According to CCSD(T)//ωB97X-D3(BJ), the gas-phase dissociation TiCl3(NMe2) → TiCl2(NMe2) + Cl (remark: not checked against measurements; some of this molecule's thresholds have a large triples correction) has a 0 K bond dissociation energy of 4.28 eV.
At the ωB97M-V//ωB97X-D3(BJ) level, the gas-phase dissociation FeCpEt(CO)2 → FeCpEt(CO) + CO (remark: not checked against measurements; a ground state's spin is unsure) shows a 0 K bond dissociation energy of 1.14 eV.
At the CCSD(T)//ωB97X-D3(BJ) level, the gas-phase dissociation BCl2(StBu) → BCl(StBu) + Cl (remark: not checked against measurements) shows a 0 K bond dissociation energy of 4.91 eV.
At the CCSD(T)//ωB97X-D3(BJ) level, Ti(allyl)Cl3(g) → TiCl3(g) + allyl(g) (remark: not checked against measurements; some of this molecule's thresholds have a large triples correction) shows a 0 K bond dissociation energy of 2.03 eV.
At the B2GP-PLYP-D3(BJ)//ωB97X-D3(BJ) level, the gas-phase dissociation NbF5(PMe3) → NbF5 + PMe3 (remark: not checked against measurements) shows a 0 K bond dissociation energy of 1.26 eV.
According to r2SCAN-D4//ωB97X-D3(BJ), the gas-phase dissociation Ti(C5Me5)H3 → TiH3 + C5Me5 (remark: not checked against measurements) has a 0 K bond dissociation energy of 3.92 eV.
At the B2GP-PLYP-D3(BJ)//ωB97X-D3(BJ) level, the gas-phase dissociation VCl3(NEt2) → VCl3 + NEt2 (remark: not checked against measurements; spin-contaminated) shows a 0 K bond dissociation energy of 2.30 eV.
According to r2SCAN-D4//ωB97X-D3(BJ), the gas-phase dissociation CrCp(CO)2(NO) → CrCp(CO)2 + NO (remark: not checked against measurements; the double hybrid and the other functionals disagree) has a 0 K bond dissociation energy of 3.26 eV.
According to ωB97M-V//ωB97X-D3(BJ), the gas-phase dissociation SbH(NEtMe)2 → Sb(NEtMe)2 + H (remark: not checked against measurements) has a 0 K bond dissociation energy of 2.71 eV.
According to B2GP-PLYP-D3(BJ)//ωB97X-D3(BJ), the gas-phase dissociation Ti(NHMe)(NMe2)3 → Ti(NHMe)(NMe2)2 + NMe2 (remark: not checked against measurements) has a 0 K bond dissociation energy of 3.59 eV.
According to r2SCAN-D4//ωB97X-D3(BJ), the gas-phase dissociation Sn(hmds)(OH) → Sn(OH) + hmds (hmds: bis(trimethylsilyl)amido) (remark: not checked against measurements) has a 0 K bond dissociation energy of 3.33 eV.
At the CCSD(T)//ωB97X-D3(BJ) level, the gas-phase dissociation BMe3(NMe3) → BMe2(NMe3) + CH3 (remark: not checked against measurements) shows a 0 K bond dissociation energy of 4.05 eV.
At the ωB97M-V//ωB97X-D3(BJ) level, the gas-phase dissociation AsMe2(OtBu) → AsMe2 + OtBu (remark: not checked against measurements) shows a 0 K bond dissociation energy of 3.11 eV.
According to PBE0-D3(BJ)//ωB97X-D3(BJ), the gas-phase dissociation W(CO)4(thf) → W(CO)4 + THF (thf: tetrahydrofuran) (remark: not checked against measurements) has a 0 K bond dissociation energy of 1.53 eV.
According to ωB97M-V//ωB97X-D3(BJ), the gas-phase dissociation SbMe2(OSiMe3) → SbMe2 + OSiMe3 (remark: not checked against measurements) has a 0 K bond dissociation energy of 3.69 eV.
According to PBE0-D3(BJ)//ωB97X-D3(BJ), the gas-phase dissociation MnCp(CO)2(NH3) → Mn(CO)2(NH3) + Cp (remark: not checked against measurements; the double hybrid and the other functionals disagree) has a 0 K bond dissociation energy of 3.63 eV.